formula, symmetry, system, theory, remark, density of states within about 0.4 eV of the Fermi energy [states/eV per atom]
Ti2SiGe3, C222, -2% biaxial strain in the (001) plane, PBEsol, "doubtful: the average over energy may be far from the value at the Fermi level itself, and can even change the other way", 0.361
ZnBi, Pbca, +3% biaxial strain in the (001) plane, r²SCAN, -, 0.111